## hexagonal Pt2Te (space group P63/mmc, No. 194)
r2SCAN+SOC results
volume: 19.5 Å³/atom